## Sr(OH)Cl (P63mc), holes
HSE06 with spin–orbit coupling results
remark: The holes are so heavy that they may hop rather than move in bands, which the calculation assumes
Seebeck coefficient at 600 K (doping 1e+18 per cm³): 863 μV/K
Seebeck coefficient at 600 K (doping 1e+19 per cm³): 665 μV/K
Seebeck coefficient at 600 K (doping 1e+20 per cm³): 467 μV/K
Seebeck coefficient at 600 K (doping 1e+21 per cm³): 274 μV/K

## AlGaSe3 (Cc), hole-type charge carriers
r2SCAN with spin–orbit coupling results
Seebeck coefficient at 600 K (doping 1e+18 per cm³): 695 μV/K
Seebeck coefficient at 600 K (doping 1e+19 per cm³): 497 μV/K
Seebeck coefficient at 600 K (doping 1e+20 per cm³): 302 μV/K
Seebeck coefficient at 600 K (doping 1e+21 per cm³): 119 μV/K

## rocksalt SeSn, hole-type charge carriers
r2SCAN with spin–orbit coupling results
remark: The undoped crystal's own electrons and holes change the coefficient by 10 μV/K or more up to 10¹⁸ per cm³ at 300 K, up to 10¹⁹ at 600 K and up to 10²⁰ at 900 K, and the second set's often at heavier doping and lower temperature too. Those values, of which some even have their sign reversed, hang on the gap, and on giving electrons and holes the same relaxation time. r2SCAN usually makes a gap too narrow. HSE06 gives these bands a gap of 0.20 eV
Seebeck coefficient at 600 K (doping 1e+18 per cm³): -23 μV/K
Seebeck coefficient at 600 K (doping 1e+19 per cm³): 69 μV/K
Seebeck coefficient at 600 K (doping 1e+20 per cm³): 169 μV/K
Seebeck coefficient at 600 K (doping 1e+21 per cm³): 77 μV/K

## BLi2NaO8P2 (P-1), conduction electrons
HSE06 with spin–orbit coupling results
Seebeck coefficient at 600 K (doping 1e+18 per cm³): -512 μV/K
Seebeck coefficient at 600 K (doping 1e+19 per cm³): -316 μV/K
Seebeck coefficient at 600 K (doping 1e+20 per cm³): -137 μV/K

## C9H6O7Sr (P-1), hole-type charge carriers
HSE06 with spin–orbit coupling results
Seebeck coefficient at 600 K (doping 1e+18 per cm³): 747 μV/K
Seebeck coefficient at 600 K (doping 1e+19 per cm³): 549 μV/K
Seebeck coefficient at 600 K (doping 1e+20 per cm³): 350 μV/K
Seebeck coefficient at 600 K (doping 1e+21 per cm³): 151 μV/K

## SrSnO3 (R-3c), electrons
r2SCAN with spin–orbit coupling results
Seebeck coefficient at 600 K (doping 1e+18 per cm³): -446 μV/K
Seebeck coefficient at 600 K (doping 1e+19 per cm³): -252 μV/K
Seebeck coefficient at 600 K (doping 1e+20 per cm³): -92 μV/K

## Cs2AgSbCl6 double perovskite (Fm-3m), electrons
r2SCAN with spin–orbit coupling results
Seebeck coefficient at 600 K (doping 1e+18 per cm³): -578 μV/K
Seebeck coefficient at 600 K (doping 1e+19 per cm³): -381 μV/K
Seebeck coefficient at 600 K (doping 1e+20 per cm³): -192 μV/K
Seebeck coefficient at 600 K (doping 1e+21 per cm³): -54 μV/K

## B2AsP (I-42d), electrons
HSE06 with spin–orbit coupling results
Seebeck coefficient at 600 K (doping 1e+18 per cm³): -595 μV/K
Seebeck coefficient at 600 K (doping 1e+19 per cm³): -399 μV/K
Seebeck coefficient at 600 K (doping 1e+20 per cm³): -214 μV/K
Seebeck coefficient at 600 K (doping 1e+21 per cm³): -77 μV/K

## Ba3SrSi2O8 (P-3m1), holes
r2SCAN with spin–orbit coupling results
Seebeck coefficient at 600 K (doping 1e+18 per cm³): 814 μV/K
Seebeck coefficient at 600 K (doping 1e+19 per cm³): 616 μV/K
Seebeck coefficient at 600 K (doping 1e+20 per cm³): 417 μV/K
Seebeck coefficient at 600 K (doping 1e+21 per cm³): 220 μV/K

## HfMgPt2Sb2 (I-42d), conduction electrons
HSE06 with spin–orbit coupling results
Seebeck coefficient at 600 K (doping 1e+18 per cm³): -55 μV/K
Seebeck coefficient at 600 K (doping 1e+19 per cm³): -136 μV/K
Seebeck coefficient at 600 K (doping 1e+20 per cm³): -85 μV/K

## Bi2O2Te (I4/mmm), holes
r2SCAN with spin–orbit coupling results
remark: The undoped crystal's own electrons and holes change the coefficient by 10 μV/K or more up to 10²⁰ per cm³ at 300 K, up to 10²⁰ at 600 K and up to 10²⁰ at 900 K, and the second set's often at heavier doping and lower temperature too. Those values, of which some even have their sign reversed, hang on the overlap, and on giving electrons and holes the same relaxation time. r2SCAN can close a real gap. HSE06 gives these bands a gap of 0.05 eV
Seebeck coefficient at 600 K (doping 1e+18 per cm³): -2 μV/K
Seebeck coefficient at 600 K (doping 1e+19 per cm³): 4 μV/K
Seebeck coefficient at 600 K (doping 1e+20 per cm³): 59 μV/K
Seebeck coefficient at 600 K (doping 1e+21 per cm³): 59 μV/K

## Ca2ZrO4 (Pbam), holes
HSE06 with spin–orbit coupling results
Seebeck coefficient at 600 K (doping 1e+18 per cm³): 780 μV/K
Seebeck coefficient at 600 K (doping 1e+19 per cm³): 581 μV/K
Seebeck coefficient at 600 K (doping 1e+20 per cm³): 384 μV/K
Seebeck coefficient at 600 K (doping 1e+21 per cm³): 191 μV/K